DFT results

According to DFT (r2SCAN), HfZr₃S₈ (I4̄2m) (external pressure of 1 GPa) has a directionally averaged hole effective mass (harmonic mean) of 0.511 mₑ.
According to rev-vdW-DF2, hexagonal boron nitride (external pressure of 3 GPa) (remark: doubtful) has a directionally averaged hole effective mass (harmonic mean) of 0.885 mₑ.